Q: What does r2SCAN+D3(BJ) give for CsCdVCl6 (space group P312, #149) (remark: doubtful: the run may have ended in a false, metastable or unconverged electronic or spin state)?
A: The calculated largest energy gap near the Fermi level is 2.207 eV and the calculated E_LUMO − E_HOMO is 0.000 eV.

Task: estimate the DFT-r2SCAN result for an Au dopant on a vanadium site (Au_V) in L12 VCo3 (1 in 8).
Answer: a 3.497 angstrom, average distance from the dopant site to its 12 nearest neighbors 2.534 angstrom and volumetric strain based on volume per atom 1.800 %

Task: estimate the DFT-HSE06 result for a N dopant on an O site (NO) (2-fold site) in H8CdCuO4Cl4 (space group P-1, #2) (1 in 8).
Answer: calculated E_LUMO − E_HOMO 2.234 eV, net spin magnetic moment per cell 1 Bohr magnetons and largest on-site spin moment 0.733 Bohr magnetons

Task: estimate the DFT-PBEsol result for the RuAl6Si2 (10-10) surface (space group P-62m, #189) (5.8 Å film).
Answer: WF 4.11 eV

Q: What does MACE-MPA-0 (machine-learned potential) give for a neutral missing Ni atom (VNi) (site 2 of 2) in Pd2Ni2AgIn5 (space group P3m1, #156) (30-atom cell, from the pure elements)?
A: The formation enthalpy is 0.31 eV.

Q: What does DFT-r2SCAN give for Ni substituting for Pd in SrCa2Pd2 (space group P4/mbm) (1 in 12)?
A: The N(E) within ~0.4 eV of EF is 0.422 states/eV per atom.

Task: estimate the PBEsol+DMFT result for a neutral Se self-interstitial (Se_i) in Ni2Se3 (space group R-3c, #167) (30-atom cell).
Answer: largest paramagnetic-state d-shell local moment at long times 0.182 Bohr magnetons and maximum equal-time d-shell moment 1.079 Bohr magnetons

Task: estimate the optB88-vdW result for neutral antisite Al on the Cr sublattice (AlCr) in CrCuAl2 (space group P4/mmm, #123) (32-atom cell).
Answer: N(E) within ~0.4 eV of EF 0.568 states/eV per atom, spin polarization near the Fermi level -4.65 %, net spin magnetic moment per cell 10.61 Bohr magnetons and largest on-site spin moment 1.812 Bohr magnetons

Q: What does DFT-r2SCAN give for a neutral missing N atom (VN) (site 5 of 6) in Ga2B5N6As (space group Cm, #8) (42-atom cell, from the pure elements)?
A: The formation enthalpy is 3.19 eV.

Q: What does DFT-HSE06 give for a neutral missing As atom (VAs) (site 1 of 3) in Ga4BAs3Sb2 (space group R3m, #160) (40-atom cell)?
A: The calculated E_LUMO − E_HOMO is 0.000 eV.

Task: estimate the r2SCAN+D4 result for the GaAlNAs (100) surface (space group Pmn21, #31) (5.2 Å film).
Answer: electron affinity (EA) 4.10 eV

Q: What does SG4 give for Rb2TeSe2 (space group Cmc21, #36)?
A: The E_f is -0.78 eV per atom.

Q: What does PET-MAD-S 1.6 (machine-learned potential) give for Y3RuAl3Sn2 (space group P-62m, #189)?
A: The bulk modulus K is 76 GPa.

Q: What does vdW-DF2 give for a neutral missing As atom (VAs) (next to 1 Ga and 3 In) in In5Ga2P4As3 (space group Cm, #8) (42-atom cell, from the pure elements) (remark: doubtful: it includes the strain energy of another functional's geometry)?
A: The formation enthalpy is 1.07 eV.

Task: estimate the DFT-r2SCAN result for the (100) surface of KLiCrO4 (space group I-4) (13.8 Å film).
Answer: ionisation energy 6.87 eV

Q: What does r2SCAN+SOC give for the AuAgSb (110) surface (space group F-43m, #216) (18.2 Å film)?
A: The E_surf is 0.54 J/m^2.